With PET-OMat-S (machine-learned potential), we obtain for Br2CsIPb (Imma) (C2/m ordering) a ΔHf of -1.33 eV atom⁻¹.